Computed values

HSE06 gives intermetallic Sc2RuCo (Fm-3m) a volume of 15.7 Å3/atom. GFN1-xTB (tight binding) predicts that Ge2SiC (P-4m2) (at 3 GPa) has a volume of 17.4 Å3/atom.